Calculations on a neutral In antisite on the Zn site in La2ZnIn (space group P4/mmm, No. 123) (32-atom cell, μ_i = μ_i(pure element)) with hybrid DFT (HSE06) (remark: doubtful: it includes the strain energy of another functional's geometry) yield a defect formation energy of -0.50 eV. With DFT (LDA), we obtain for a neutral Al antisite on the As site (next to 1 Al and 3 In) in In4Al3As7 (space group Imm2, No. 44) (28-atom cell, μ_i = μ_i(pure element)) (remark: doubtful: it includes the strain energy of another functional's geometry) a defect formation energy of 2.39 eV. With AM05, we obtain for a neutral Ga antisite on the Al site (site 3 of 3) in GaAl5P6 (space group P-4m2, No. 115) (48-atom cell, μ_i = μ_i(pure element)) (remark: doubtful: it includes the strain energy of another functional's geometry) a defect formation energy of 0.28 eV. Calculations on a neutral O vacancy defect (site 1 of 4) in V3NiO8 (space group C2, No. 5) (24-atom cell, μ_i = μ_i(pure element)) with DFT (r2SCAN) (remark: doubtful: it includes the strain energy of another functional's geometry) yield a defect formation energy of 5.00 eV. With MACE-MPA-0 (machine-learned potential), we obtain for a neutral As vacancy in MoPAs (space group C2/m) (36-atom cell, from the pure elements) a defect formation energy of 1.81 eV. With DFT (r2SCAN), we obtain for a neutral Ni vacancy defect (next to 3 Ir and 9 Ni) in IrNi5 (space group P-62m, No. 189) (36-atom simulation cell, Ir-rich chemical potentials) a defect formation energy of 1.48 eV. With SevenNet-l3i5 (machine-learned potential), we obtain for a neutral Ag vacancy defect (12-fold site) in Mg5HfAg4 (space group P4/mmm, No. 123) (40-atom cell, μ_i = μ_i(pure element)) a defect formation energy of 0.76 eV. Calculations on a neutral Ag vacancy defect (site 2 of 7) in AuAg12Sn3 (space group Amm2, No. 38) (32-atom cell, μ_i = μ_i(pure element)) with hybrid DFT (HSE06) (remark: doubtful: it includes the strain energy of another functional's geometry) yield a defect formation energy of 0.47 eV.